DFT results

When tetragonal Al2CaTe4 (space group I422, no. 97) is calculated with DD-r2SCANH, the computed width of the largest electronic gap close to EF is 2.402 eV and the computed HOMO-LUMO gap is 2.402 eV.

We ran PET-OMat-S (machine-learned potential) on V3Te (space group Pm-3n) and found that its bulk modulus is 155 GPa.

When P incorporated on the S sublattice in rhombohedral EuRbS2 (space group R-3m, no. 166) (1-in-14 replacement) is calculated with rMS-RPBEl (remark: doubtful: it includes the strain energy of another functional's geometry), the substitutional energy is 2.53 eV.

We ran HISS+SOC on tetragonal LaRhSn3(100) (space group I4mm, no. 107) (7.1 Å thick film) and found that its work function φ is 4.19 eV.

When cubic Cu4LiZr (space group F-43m, no. 216) is calculated with hybrid DFT (HSE06) (remark: doubtful: it includes the strain energy of another functional's geometry), the E_form is -0.05 eV atom⁻¹.

When tetragonal InIr2U2 (space group P4/mbm, no. 127) is calculated with hybrid DFT (HSE06), the computed VBM–CBM gap is 0.00 eV.

When a thin film exposing the (110) face of CoH6LiNa2 (t ≈ 7 Å, outermost H atoms replaced with Cl) is calculated with mTASK (remark: doubtful: the cell's symmetry or starting geometry may have kept it from a lower structure), the density of electronic states g(E) within roughly 0.2 eV on either side of the Fermi level is 0.199 states/eV per atom.

When neutral H in an interstitial position in trigonal LaO6PbSb (space group P312, no. 149) (supercell of 27 atoms) is calculated with DFT (r2SCAN), the largest displacement of a host atom is 0.352 Å.

We ran DFT (r2SCAN) on a neutral native Tl interstitial in rhombohedral GdS2Tl (space group R-3m, no. 166) (28-atom cell, μi = μi(pure element)) and found that its defect formation energy is 2.38 eV.

When cubic CoMnSiV (space group F-43m, no. 216) is calculated with DFT (PBEsol), the density of electronic states g(E) within roughly 0.4 eV on either side of the Fermi level is 0.856 states/eV per atom, the spin polarisation in the vicinity of the Fermi level is 45.89 % and the maximum atom-resolved spin moment is 0.635 μ_B.

When cubic CdCs2F6Ni (space group Fm-3m, no. 225) is calculated with PBEsol+DMFT (remark: not the ground state), the largest long-lived d-shell local moment in the paramagnetic state is 1.935 μ_B and the maximum instantaneous local moment of a d shell is 1.952 μ_B.

We ran DFT (r2SCAN) on a neutral Sn vacancy defect in cubic AlSnV6 (space group Pm-3, no. 200) (32-atom cell, μi = μi(pure element)) and found that its defect formation energy is 3.75 eV.

When tetragonal In2S4Te(100) (space group I4/m, no. 87) (7.3 Å thick film) is calculated with DFT (PBEsol), the ionization potential (IP) is 5.90 eV.

We ran HSE03 on Co2Fe3Ni3 (space group P4mm) and found that its density of electronic states g(E) within roughly 0.4 eV on either side of the Fermi level is 0.335 states/eV per atom, its spin polarisation in the vicinity of the Fermi level is -34.91 % and its maximum atom-resolved spin moment is 3.255 μ_B.

We ran DFT (PBEsol) on orthorhombic PdSiTi(001) (space group Pnma, no. 62) (14.7 Å thick film) and found that its work function φ is 4.01 eV.

We ran hybrid DFT (HSE06) on Se substituting for Te in Pb7S6Te (space group R-3m) (1 in 4) (remark: doubtful: it includes the strain energy of another functional's geometry) and found that its substitutional energy is -0.34 eV.

We ran hybrid DFT (HSE06) on trigonal LaPdPt2Si2(10-10) (space group P-3m1, no. 164) (10.9 Å thick film) and found that its density of electronic states g(E) within roughly 0.2 eV on either side of the Fermi level is 0.358 states/eV per atom.

When a neutral In antisite on the Al site (site 3 of 5) in trigonal Al5As3InP3 (space group P3m1, no. 156) (36-atom cell, μi = μi(pure element)) is calculated with hybrid DFT (HSE06) (remark: doubtful: it includes the strain energy of another functional's geometry), the defect formation energy is 1.19 eV.

When orthorhombic B2NP (space group Pmc21, no. 26) is calculated with hybrid DFT (HSE06), the a-axis length is 2.870 Å, the unit cell dimension b is 5.017 Å, the c is 4.761 Å, the ρ is 3.227 g/cc, the mean NN distance is 1.689 Å and the closest atom–atom distance is 1.594 Å.

When a two-dimensional structure of monoclinic Br2PtSe2 (space group C2/m, no. 12) (1 layer thick) is calculated with rVV10, the conduction band minimum below the vacuum level is 5.32 eV.

We ran r2SCAN+rVV10 on a two-dimensional structure of Cl3HMn and found that its conduction band minimum below the vacuum level is 3.57 eV.

When D019 Fe3Ga is calculated with rMS-RPBEl, the density of electronic states g(E) within roughly 0.4 eV on either side of the Fermi level is 0.640 states/eV per atom, the spin polarisation in the vicinity of the Fermi level is -24.68 % and the maximum atom-resolved spin moment is 2.295 μ_B. In experiments on Fe3Ga (Fm-3m), the ordered moment is 2.18 μB (for Fe, 298 K, site D).

We ran SevenNet-0 (machine-learned potential) on Ti4Au4Al3In (space group Imm2) and found that its GH is 28.56 GPa, its VRH-averaged elastic modulus E is 80.20 GPa, its maximum phonon frequency at Γ (simulation cell) is 302.9 1/cm, its mixing energy relative to TiAuAl and TiAuIn in the P63/mmc structure is -4.644 meV per atom, its Poisson's ratio (Voigt–Reuss–Hill average) is 0.404 and its longitudinal wave velocity of the polycrystalline aggregate is 4.300 km/s.

We ran DFT (PBEsol) on monoclinic CoGe4NiRu2(010) (space group Cm, no. 8) (7.5 Å thick film) and found that its E_surf is 1.76 J m-2.

When a thin film exposing the (100) face of Co2NiW (t_film ≈ 9 Å, surface ∥ parent {110}_tet, Fe replacing the outermost Co) is calculated with DFT (r2SCAN) (remark: doubtful), the work function φ is 4.84 eV.

When orthorhombic Cs2MgSi (space group Cmcm, no. 63) is calculated with hybrid DFT (HSE06), the bulk modulus is 12 GPa.

When hexagonal Pd2Sn3(0001) (space group P63/mmc, no. 194) (6.5 Å thick film) is calculated with DFT (r2SCAN), the E_surf is 0.81 J m-2.

We ran mBEEF on a neutral Au vacancy (site 5 of 5) in La2Au7Al3 (space group P2/m) (24-atom cell, from the pure elements) (remark: doubtful: it includes the strain energy of another functional's geometry) and found that its defect formation energy is 1.41 eV.

We ran HISS on the (100) surface of Bi2Te2Se (space group P21/m) (12.3 Å film) and found that its computed VBM–CBM gap is 0.99 eV. Measurements on bulk Bi2Te2Se (R-3m) find a band gap of 0.29 eV (maximum of Bi2Te3-Bi2Se3 alloy series, near this composition).

We ran DFT (r2SCAN) on Ga substituting for Si in Cu2ZnSiS4 (space group Pc) (1 in 4) and found that its computed width of the largest electronic gap close to EF is 2.078 eV and its computed HOMO-LUMO gap is 0.000 eV. Experiment gives undoped Cu2ZnSiS4 (α, orthorhombic) a band gap of 3.04 eV.

We ran DFT (r2SCAN) on the (10-10) surface of Rh7Co2 (space group P-31m) (7.9 Å film) (remark: not the ground state) and found that its work function φ is 4.39 eV.

We ran DFT (r2SCAN) on monoclinic As4Ba3Si2(001) (space group C2/c, no. 15) (12.9 Å thick film) and found that its E_surf is 0.38 J m-2.